* α-bismuth monoiodide: r2SCAN+rVV10, averaged at 300 K average hole effective mass 0.70 m_0
* Aurivillius-phase barium bismuth tantalate (I4/mmm): r2SCAN, averaged at 300 K average hole effective mass 2.79 m_0
* BaCuScTe3 (Cmcm): a calculation of effective masses (r2SCAN on HSE06+D3's structure, without spin-orbit coupling) average hole effective mass 0.34 m_0, electron effective mass for density of states calculations 0.69 m_0, effective electron mass mn* in the direction of lowest mass 0.32 m_0, electron effective mass in the heaviest direction 1.06 m_0, splitting between the lowest and next conduction bands at the conduction band minimum 0.48 eV, hole DOS mass 0.38 m_0
* K5AgBi2 (R-3m): r2SCAN+rVV10, averaged at 300 K average hole effective mass 2.29 m_0
* alpha-bismuth(III) telluride: r2SCAN, averaged at 300 K average hole effective mass 0.18 m_0 [measured: hole mass = 0.21 m_e (300 K)]
* ZnGeTeO6 (P312): a calculation of effective masses (r2SCAN on HSE06's structure, without spin-orbit coupling) average hole effective mass 3.97 m_0, electron effective mass for density of states calculations 0.29 m_0, effective electron mass mn* in the direction of lowest mass 0.28 m_0, electron effective mass in the heaviest direction 0.33 m_0, splitting between the lowest and next conduction bands at the conduction band minimum 3.90 eV, hole DOS mass 12.74 m_0
* In4SiO4 (I4_1/a): r2SCAN, averaged at 300 K average hole effective mass 0.82 m_0
* Ge2SbSeBr2 (P-3m1): a calculation of effective masses (r2SCAN on HSE06+D3's structure, without spin-orbit coupling) average hole effective mass 0.37 m_0, electron effective mass for density of states calculations 0.27 m_0, effective electron mass mn* in the direction of lowest mass 0.22 m_0, electron effective mass in the heaviest direction 0.68 m_0, splitting between the lowest and next conduction bands at the conduction band minimum 0.27 eV, hole DOS mass 0.92 m_0
* inverse spinel Zn2SnO4 (Imma): r2SCAN, averaged at 300 K average hole effective mass 2.26 m_0
* In3Se3Br (P3m1): r2SCAN+rVV10, averaged at 300 K average hole effective mass 0.90 m_0
* KNbN2 (Pbca): a calculation of effective masses (r2SCAN on HSE06's structure, without spin-orbit coupling) average hole effective mass 2.58 m_0, mh* along the lightest direction 2.17 m_0, maximum eigenvalue of the hole effective-mass tensor 3.87 m_0, hole DOS mass 4.27 m_0, VB1–VB2 splitting at the VBM 0.03 eV, smallest energy separation to the next band among states near the valence band maximum 0.00 eV
* LiSbS2 (R-3m): PBE, averaged at 300 K average hole effective mass 0.92 m_0
* bismuth telluride iodide (BiTeI) (Pnma): r2SCAN+rVV10, averaged at 300 K average hole effective mass 0.91 m_0
* Zn2P2Se6 (P-31m): r2SCAN, averaged at 300 K average hole effective mass 0.56 m_0
* ScTeI (P2_1/m): r2SCAN+D4, averaged at 300 K average hole effective mass 0.73 m_0
* CdSnTeO6 (P312): a calculation of effective masses (r2SCAN on HSE06's structure, without spin-orbit coupling) average hole effective mass 1.99 m_0, electron effective mass for density of states calculations 0.19 m_0, effective electron mass mn* in the direction of lowest mass 0.19 m_0, electron effective mass in the heaviest direction 0.21 m_0, hole DOS mass 3.42 m_0, mh* along the lightest direction 1.47 m_0